First-principles data

When aqueous [AlF(OH)(H2O)4]⁺ (octahedral, singlet) is calculated with B3LYP-D4/C-PCM with 12 explicit outer waters, the mean bond length from Al to F is 1.800 Å, the mean bond length from Al to hydroxide is 1.847 Å, the mean bond length from Al to water is 1.940 Å, the number of hydrogen bonds donated to the outer waters is 9 and the number of hydrogen bonds accepted from the outer waters is 4.